Relaxed structures from a DFT study of the Se vacancy at the Zn core of the 30° Shockley partial in ZnSe (F-43m)

They can include metastable forms and reference structures, such as a clean host or a free molecule. Learned potentials proposed many of the starting structures, and made any amorphous part.

The defect in the perfect supercell (Se287Zn288, charge +2), relaxed in r2SCAN:
575
Lattice="20.8208 -19.63 0 20.8208 19.63 0 0 0 16.0279" pbc="T T T"
Se 20.823 -17.175 0
Zn 23.142 -16.358 -0.001
Se 16.196 -13.897 0
Se 23.133 -13.906 -0.001
Zn 18.512 -13.079 0
Zn 25.446 -13.094 0
Se 11.569 -10.63 -0.002
Se 18.508 -10.631 -0.001
Se 25.442 -10.636 -0.001
Zn 13.882 -9.81 -0.001
Zn 20.82 -9.814 -0.001
Zn 27.749 -9.831 0.006
Se 13.881 -7.36 -0.002
Se 27.754 -7.367 -0.001
Zn 30.056 -6.584 0.05
Zn 9.258 -6.542 -0.001
Zn 16.194 -6.542 -0.002
Zn 23.126 -6.545 -0.002
Se 9.255 -4.09 -0.001
Se 37.035 -4.109 0.037
Zn 4.638 -3.271 -0.002
Zn 11.569 -3.273 -0.002
Zn 18.503 -3.272 -0.002
Zn 25.426 -3.265 -0.001
Se 4.629 -0.819 -0.001
Se 11.568 -0.819 -0.002
Se 25.439 -0.816 0
Zn 0.019 0.007 -0.001
Zn 6.946 -0.003 -0.001
Zn 20.815 0 -0.001
Zn 27.732 0.021 0.017
Zn 34.734 0.031 0.049
Se 6.941 2.451 -0.001
Se 20.821 2.453 -0.002
Se 27.758 2.463 0
Se 34.704 2.463 -0.001
Zn 9.255 3.261 -0.001
Zn 23.13 3.273 -0.001
Zn 30.062 3.29 0
Zn 37.025 3.29 0.006
Se 9.253 5.721 -0.001
Se 23.136 5.726 -0.001
Zn 11.566 6.52 -0.001
Zn 18.514 6.529 0
Zn 25.447 6.547 -0.001
Zn 32.389 6.553 -0.001
Se 18.515 8.989 0.002
Se 25.451 8.998 -0.001
Zn 13.897 9.752 0.024
Zn 20.834 9.807 -0.001
Zn 27.764 9.819 -0.001
Se 13.906 12.255 0.039
Se 20.832 12.265 0.002
Se 27.764 12.27 -0.001
Zn 23.152 13.085 0.001
Se 23.139 15.539 -0.002
Zn 18.57 16.364 0.023
Zn 32.09 -3.061 0.506
Zn 19.677 -16.348 2.005
Se 19.666 -13.901 2.003
Se 26.602 -13.909 2.002
Zn 15.041 -13.075 2.005
Zn 21.981 -13.086 2.003
Se 15.039 -10.628 2.002
Se 21.975 -10.634 2.002
Se 28.912 -10.642 2.004
Zn 10.413 -9.81 2.002
Zn 17.352 -9.811 2.002
Zn 24.284 -9.821 2.004
Se 10.412 -7.36 2.002
Se 17.351 -7.36 2.002
Se 24.285 -7.365 2.002
Se 31.218 -7.385 2.024
Zn 26.588 -6.553 2.009
Zn 33.505 -6.585 2.035
Zn 12.726 -6.542 2.002
Zn 19.661 -6.543 2.002
Se 5.786 -4.09 2.002
Se 12.724 -4.09 2.002
Se 19.662 -4.09 2.001
Se 26.581 -4.096 2.004
Se 33.573 -4.11 2.03
Zn 8.102 -3.273 2.002
Zn 15.037 -3.273 2.002
Zn 21.968 -3.27 2.003
Zn 28.861 -3.266 2.034
Zn 35.884 -3.221 2.036
Se 1.16 -0.817 2.003
Se 8.098 -0.819 2.002
Se 15.037 -0.819 2.002
Se 21.974 -0.818 2.002
Se 28.917 -0.817 2.002
Se 35.875 -0.797 2.024
Zn 3.48 0.001 2.002
Zn 10.413 -0.006 2.002
Zn 17.349 -0.004 2.002
Zn 24.277 0.005 2.006
Zn 38.207 0.023 2.011
Zn 31.207 0.053 2.034
Se 3.471 2.453 2.003
Se 10.411 2.45 2.002
Se 17.352 2.452 2.002
Se 24.29 2.455 2.002
Se 31.231 2.479 2.005
Se 38.178 2.463 2.004
Zn 5.787 3.265 2.002
Zn 12.724 3.259 2.002
Zn 19.663 3.266 2.003
Zn 26.596 3.282 2.006
Zn 33.549 3.292 2.009
Se 12.725 5.72 2.002
Se 19.668 5.722 2.003
Se 26.605 5.73 2.003
Se 33.547 5.734 2.002
Zn 8.093 6.526 2.004
Zn 15.042 6.516 2.006
Zn 21.981 6.54 2.003
Zn 28.916 6.552 2.003
Se 15.05 8.981 2.018
Se 21.982 8.995 2.003
Se 28.92 9 2.002
Zn 10.402 9.773 2.011
Zn 17.366 9.799 2.005
Zn 24.298 9.814 2.003
Se 17.358 12.264 2.006
Se 24.296 12.268 2.004
Zn 19.685 13.078 2.005
Zn 26.612 13.088 2.003
Se 19.682 15.534 2.017
Zn 22.004 16.363 2.005
Se 20.825 -17.174 4.006
Zn 23.142 -16.357 4.006
Se 16.196 -13.899 4.006
Se 23.134 -13.905 4.006
Zn 18.511 -13.08 4.007
Zn 25.447 -13.092 4.006
Se 11.569 -10.628 4.005
Se 18.507 -10.631 4.006
Se 25.445 -10.636 4.006
Zn 13.882 -9.809 4.006
Zn 20.819 -9.815 4.006
Zn 27.752 -9.827 4.009
Se 13.882 -7.359 4.005
Se 20.818 -7.362 4.005
Se 27.752 -7.367 4.008
Zn 9.258 -6.542 4.006
Zn 16.194 -6.542 4.005
Zn 23.125 -6.545 4.006
Zn 30.05 -6.548 4.026
Se 9.255 -4.09 4.005
Se 16.193 -4.09 4.005
Se 23.127 -4.091 4.006
Se 30.073 -4.091 4.005
Se 37.023 -4.092 4.007
Zn 4.638 -3.271 4.007
Zn 11.569 -3.273 4.005
Zn 18.503 -3.272 4.005
Zn 25.427 -3.267 4.014
Se 4.63 -0.819 4.005
Se 11.568 -0.82 4.005
Se 18.506 -0.819 4.005
Se 25.445 -0.817 4.005
Se 32.389 -0.816 4.005
Se 39.338 -0.816 4.01
Zn 0.018 0.007 4.009
Zn 6.946 -0.003 4.005
Zn 13.881 -0.006 4.005
Zn 20.815 0 4.006
Zn 27.747 0.011 4.011
Zn 34.698 0.025 4.027
Se 6.941 2.451 4.006
Se 13.882 2.45 4.005
Se 20.821 2.453 4.006
Se 27.76 2.457 4.005
Se 34.704 2.464 4.008
Zn 9.255 3.262 4.006
Zn 16.195 3.26 4.006
Zn 23.13 3.273 4.006
Zn 30.064 3.291 4.015
Zn 37.023 3.286 4.01
Se 9.253 5.72 4.006
Se 16.199 5.719 4.008
Se 23.137 5.725 4.006
Se 30.075 5.734 4.007
Zn 11.566 6.523 4.008
Zn 18.512 6.534 4.006
Zn 25.448 6.547 4.007
Zn 32.388 6.555 4.006
Se 11.568 8.986 4.009
Se 18.514 8.994 4.008
Se 25.451 8.998 4.006
Zn 13.879 9.794 4.012
Zn 20.831 9.809 4.007
Zn 27.765 9.819 4.005
Se 13.885 12.261 4.007
Se 20.826 12.265 4.009
Se 27.764 12.27 4.006
Zn 16.203 13.081 4.009
Zn 23.146 13.086 4.007
Se 23.141 15.539 4.008
Zn 18.526 16.367 4.012
Zn 32.377 -3.264 4.05
Zn 19.674 -16.351 6.009
Se 19.666 -13.902 6.009
Se 26.604 -13.908 6.009
Zn 15.041 -13.077 6.009
Zn 21.98 -13.086 6.009
Se 15.038 -10.629 6.009
Se 21.976 -10.634 6.009
Se 28.915 -10.64 6.009
Zn 10.413 -9.809 6.009
Zn 17.351 -9.811 6.009
Zn 24.285 -9.82 6.009
Se 10.413 -7.359 6.009
Se 17.35 -7.36 6.009
Se 24.284 -7.364 6.009
Se 31.23 -7.37 6.009
Zn 33.538 -6.562 6.009
Zn 12.726 -6.541 6.009
Zn 19.66 -6.543 6.009
Zn 26.586 -6.547 6.008
Se 5.788 -4.09 6.009
Se 12.724 -4.089 6.009
Se 19.66 -4.09 6.009
Se 26.601 -4.092 6.008
Se 33.562 -4.101 6.009
Zn 8.103 -3.273 6.009
Zn 15.037 -3.273 6.009
Zn 21.966 -3.27 6.008
Zn 28.9 -3.264 6.008
Zn 35.874 -3.259 6.009
Se 1.164 -0.818 6.009
Se 8.098 -0.819 6.009
Se 15.037 -0.819 6.009
Se 21.976 -0.818 6.008
Se 28.916 -0.816 6.009
Se 35.865 -0.814 6.009
Zn 3.482 0.001 6.009
Zn 10.413 -0.006 6.009
Zn 17.349 -0.005 6.009
Zn 24.282 0.005 6.008
Zn 31.218 0.015 6.009
Zn 38.185 0.015 6.009
Se 17.353 2.45 6.009
Se 3.472 2.453 6.009
Se 10.411 2.45 6.009
Se 24.29 2.455 6.009
Se 31.233 2.458 6.009
Se 38.176 2.459 6.009
Zn 5.787 3.267 6.009
Zn 12.725 3.259 6.009
Zn 19.663 3.268 6.009
Zn 26.597 3.278 6.009
Zn 33.542 3.291 6.009
Se 12.726 5.718 6.009
Se 19.667 5.723 6.009
Se 26.606 5.727 6.009
Se 33.546 5.734 6.009
Zn 8.095 6.53 6.009
Zn 15.039 6.529 6.009
Zn 21.981 6.54 6.009
Zn 28.915 6.555 6.009
Se 15.042 8.992 6.009
Se 21.983 8.995 6.009
Se 28.92 9.002 6.009
Zn 10.401 9.797 6.009
Zn 17.357 9.806 6.009
Zn 24.298 9.815 6.009
Se 17.353 12.267 6.009
Se 24.295 12.268 6.009
Zn 19.675 13.084 6.009
Zn 26.612 13.088 6.009
Se 19.671 15.538 6.009
Zn 21.992 16.361 6.009
Se 20.825 -17.174 8.012
Zn 23.142 -16.357 8.012
Se 16.196 -13.899 8.012
Se 23.134 -13.905 8.012
Zn 18.511 -13.08 8.012
Zn 25.447 -13.092 8.011
Se 11.569 -10.629 8.013
Se 18.507 -10.631 8.012
Se 25.445 -10.636 8.012
Zn 13.882 -9.809 8.012
Zn 20.819 -9.815 8.012
Zn 27.752 -9.827 8.008
Se 13.882 -7.359 8.013
Se 20.818 -7.362 8.012
Se 27.752 -7.367 8.009
Zn 9.258 -6.542 8.013
Zn 16.194 -6.542 8.012
Zn 23.125 -6.545 8.011
Zn 30.05 -6.548 7.991
Se 9.255 -4.09 8.013
Se 16.193 -4.09 8.012
Se 23.127 -4.091 8.011
Se 30.073 -4.091 8.012
Se 37.023 -4.092 8.011
Zn 4.638 -3.271 8.012
Zn 11.569 -3.273 8.013
Zn 18.503 -3.273 8.012
Zn 25.427 -3.267 8.002
Zn 32.377 -3.264 7.967
Se 4.63 -0.819 8.013
Se 11.568 -0.819 8.012
Se 18.506 -0.819 8.012
Se 25.445 -0.817 8.012
Se 32.389 -0.816 8.012
Se 39.338 -0.816 8.008
Zn 0.018 0.007 8.01
Zn 6.946 -0.003 8.013
Zn 13.881 -0.006 8.012
Zn 20.815 0 8.011
Zn 27.747 0.011 8.006
Zn 34.697 0.026 7.991
Se 6.941 2.451 8.012
Se 13.882 2.45 8.012
Se 20.821 2.453 8.012
Se 27.76 2.457 8.012
Se 34.704 2.464 8.01
Zn 9.255 3.262 8.012
Zn 16.195 3.26 8.011
Zn 23.13 3.273 8.011
Zn 30.064 3.291 8.002
Zn 37.023 3.286 8.009
Se 9.253 5.72 8.012
Se 16.198 5.719 8.009
Se 23.137 5.725 8.012
Se 30.075 5.734 8.011
Zn 11.566 6.523 8.01
Zn 18.512 6.534 8.011
Zn 25.448 6.547 8.011
Zn 32.388 6.555 8.012
Se 11.568 8.987 8.008
Se 18.514 8.994 8.009
Se 25.451 8.998 8.012
Zn 13.879 9.795 8.006
Zn 20.831 9.809 8.011
Zn 27.765 9.819 8.013
Se 13.885 12.261 8.011
Se 20.826 12.265 8.01
Se 27.764 12.27 8.013
Zn 16.203 13.081 8.009
Zn 23.146 13.085 8.012
Se 23.141 15.539 8.01
Zn 18.526 16.367 8.006
Zn 19.677 -16.348 10.014
Se 19.666 -13.901 10.016
Se 26.602 -13.909 10.015
Zn 15.041 -13.075 10.014
Zn 21.981 -13.086 10.015
Se 15.039 -10.628 10.016
Se 21.975 -10.634 10.015
Se 28.912 -10.642 10.014
Zn 10.413 -9.81 10.016
Zn 17.352 -9.811 10.016
Zn 24.284 -9.821 10.013
Se 10.412 -7.36 10.016
Se 17.351 -7.36 10.016
Se 24.285 -7.365 10.016
Se 31.217 -7.385 9.993
Zn 26.588 -6.553 10.008
Zn 33.505 -6.584 9.982
Zn 12.726 -6.542 10.016
Zn 19.661 -6.543 10.016
Se 5.786 -4.09 10.017
Se 12.724 -4.09 10.016
Se 19.662 -4.09 10.016
Se 26.581 -4.096 10.012
Se 33.572 -4.109 9.988
Zn 8.102 -3.273 10.016
Zn 15.037 -3.273 10.016
Zn 21.968 -3.27 10.014
Zn 28.86 -3.266 9.983
Zn 35.884 -3.221 9.983
Se 1.161 -0.817 10.016
Se 8.098 -0.819 10.016
Se 15.037 -0.819 10.016
Se 21.974 -0.818 10.015
Se 28.917 -0.817 10.015
Se 35.875 -0.797 9.993
Zn 3.48 0.001 10.016
Zn 10.413 -0.006 10.016
Zn 17.349 -0.004 10.015
Zn 24.277 0.005 10.011
Zn 38.207 0.023 10.007
Zn 31.207 0.054 9.983
Se 3.471 2.453 10.016
Se 10.411 2.45 10.015
Se 17.352 2.452 10.016
Se 24.29 2.455 10.015
Se 31.231 2.479 10.013
Se 38.178 2.463 10.014
Zn 5.787 3.265 10.015
Zn 12.724 3.26 10.015
Zn 19.663 3.266 10.015
Zn 26.596 3.282 10.011
Zn 33.549 3.292 10.009
Se 12.725 5.72 10.015
Se 19.668 5.722 10.014
Se 26.605 5.73 10.015
Se 33.547 5.734 10.016
Zn 8.093 6.526 10.014
Zn 15.041 6.516 10.012
Zn 21.981 6.54 10.015
Zn 28.916 6.552 10.015
Se 15.05 8.982 10
Se 21.982 8.995 10.015
Se 28.92 9 10.016
Zn 10.402 9.773 10.007
Zn 17.366 9.8 10.013
Zn 24.298 9.814 10.015
Se 17.358 12.264 10.012
Se 24.296 12.268 10.014
Zn 19.685 13.078 10.013
Zn 26.613 13.088 10.016
Se 19.683 15.534 10.001
Zn 22.005 16.363 10.013
Zn 32.088 -3.06 11.511
Se 20.823 -17.175 12.019
Zn 23.142 -16.358 12.019
Se 16.195 -13.898 12.019
Se 23.133 -13.906 12.019
Zn 18.512 -13.08 12.018
Zn 25.446 -13.094 12.018
Se 11.569 -10.63 12.02
Se 18.508 -10.631 12.02
Se 25.442 -10.637 12.018
Zn 13.882 -9.81 12.02
Zn 20.819 -9.814 12.019
Zn 27.749 -9.831 12.011
Se 13.881 -7.36 12.02
Se 20.819 -7.362 12.02
Se 27.754 -7.367 12.018
Zn 30.056 -6.584 11.967
Zn 9.258 -6.542 12.02
Zn 16.194 -6.542 12.019
Zn 23.126 -6.545 12.019
Se 9.255 -4.09 12.02
Se 16.193 -4.09 12.019
Se 23.128 -4.091 12.02
Se 30.029 -4.11 12.025
Se 37.036 -4.109 11.98
Zn 4.638 -3.271 12.02
Zn 11.569 -3.273 12.02
Zn 18.503 -3.272 12.019
Zn 25.426 -3.265 12.018
Se 4.629 -0.819 12.02
Se 11.568 -0.819 12.019
Se 18.507 -0.819 12.019
Se 25.439 -0.816 12.017
Se 32.392 -0.768 12.025
Se 39.332 -0.817 12.02
Zn 0.019 0.007 12.019
Zn 6.946 -0.003 12.02
Zn 13.881 -0.006 12.019
Zn 20.815 0 12.018
Zn 27.732 0.021 12
Zn 34.734 0.031 11.969
Se 6.941 2.451 12.019
Se 13.882 2.451 12.019
Se 20.821 2.453 12.019
Se 27.757 2.463 12.017
Se 34.704 2.463 12.019
Zn 9.255 3.261 12.019
Zn 16.195 3.261 12.019
Zn 23.13 3.273 12.018
Zn 30.062 3.291 12.018
Zn 37.025 3.29 12.013
Se 9.253 5.721 12.018
Se 16.197 5.721 12.019
Se 23.136 5.726 12.019
Se 30.075 5.733 12.02
Zn 11.566 6.52 12.019
Zn 18.514 6.529 12.017
Zn 25.447 6.547 12.019
Zn 32.389 6.553 12.019
Se 11.568 8.992 12.019
Se 18.515 8.989 12.016
Se 25.451 8.998 12.019
Zn 13.897 9.753 11.994
Zn 20.834 9.807 12.019
Zn 27.764 9.819 12.019
Se 13.907 12.256 11.979
Se 20.832 12.265 12.016
Se 27.764 12.27 12.02
Zn 16.251 13.047 12.034
Zn 23.152 13.085 12.018
Se 23.139 15.539 12.02
Zn 18.572 16.364 11.994
Zn 19.685 -16.344 14.023
Se 19.667 -13.898 14.023
Se 26.6 -13.911 14.023
Zn 15.04 -13.077 14.023
Zn 21.982 -13.084 14.023
Se 15.038 -10.63 14.023
Se 21.977 -10.632 14.023
Se 28.897 -10.648 14.023
Zn 10.412 -9.81 14.023
Zn 17.351 -9.811 14.023
Zn 24.286 -9.819 14.023
Se 10.412 -7.36 14.023
Se 17.35 -7.361 14.023
Se 24.29 -7.363 14.023
Se 31.184 -7.373 14.022
Zn 33.544 -7.174 14.023
Zn 12.726 -6.542 14.023
Zn 19.66 -6.543 14.023
Zn 26.591 -6.548 14.023
Se 5.787 -4.09 14.023
Se 12.724 -4.09 14.023
Se 19.661 -4.09 14.023
Se 26.596 -4.091 14.022
Zn 8.103 -3.273 14.023
Zn 15.037 -3.273 14.023
Zn 21.966 -3.27 14.022
Zn 28.866 -3.221 14.022
Zn 36.453 -3.06 14.022
Se 1.16 -0.818 14.023
Se 8.098 -0.819 14.023
Se 15.037 -0.819 14.023
Se 21.974 -0.818 14.022
Se 28.889 -0.797 14.023
Se 35.855 -0.769 14.023
Zn 3.481 0 14.023
Zn 10.413 -0.006 14.023
Zn 17.349 -0.004 14.023
Zn 24.278 0.007 14.023
Zn 31.167 0.032 14.023
Zn 38.219 0.052 14.023
Se 3.47 2.452 14.023
Se 10.411 2.451 14.023
Se 17.352 2.451 14.023
Se 24.289 2.456 14.023
Se 31.231 2.463 14.023
Se 38.178 2.478 14.023
Zn 5.786 3.264 14.023
Zn 12.725 3.258 14.023
Zn 19.664 3.266 14.023
Zn 26.594 3.281 14.023
Zn 33.545 3.287 14.023
Se 12.725 5.72 14.023
Se 19.667 5.723 14.023
Se 26.605 5.729 14.023
Se 33.546 5.728 14.023
Zn 8.091 6.518 14.023
Zn 15.04 6.521 14.023
Zn 21.981 6.539 14.023
Zn 28.915 6.554 14.023
Se 15.04 8.992 14.023
Se 21.983 8.995 14.023
Se 28.919 9.001 14.023
Zn 10.379 9.753 14.023
Zn 17.367 9.776 14.023
Zn 24.299 9.815 14.023
Se 17.383 12.246 14.023
Se 24.296 12.268 14.023
Zn 19.706 13.083 14.023
Zn 26.613 13.087 14.023
Se 19.668 15.539 14.023
Zn 21.998 16.362 14.023
Se 20.819 -7.362 16.026
Se 16.193 -4.09 16.026
Se 23.128 -4.091 16.025
Se 30.03 -4.11 16.019
Se 18.507 -0.819 16.026
Se 32.392 -0.769 16.02
Se 39.332 -0.817 16.026
Zn 13.881 -0.006 16.026
Se 13.882 2.451 16.026
Zn 16.195 3.261 16.026
Se 16.197 5.721 16.026
Se 30.075 5.733 16.026
Se 11.568 8.992 16.026
Zn 16.251 13.047 16.011
